First-principles data

crystal & space group & case & method & remark & result \\
\hline
Na2SrSnCl6 & R3 & neutral Na vacancy (site 1 of 2), 30-atom cell & DFT-PBEsol & - & net μ_spin per cell 1 μ_B; maximum local spin moment 0.277 μ_B \\
PdNi2B & Cmcm & (001) surface, 13.3 Å film & HSE03 & - & calculated bandgap 0.0 eV \\
Pt2Pd7 & P-62m, #189 & neutral palladium-on-platinum antisite defect, 27-atom simulation cell, Pd-rich chemical potentials & DFT-PBEsol & - & E_form 0.3 eV \\
Cd2SSe & Pm, #6 & neutral lithium at an interstitial site, supercell size: 24 atoms, reference: pure elements & DFT-HSE06 & doubtful: it includes the strain energy of another functional's geometry & E_form -0.1 eV \\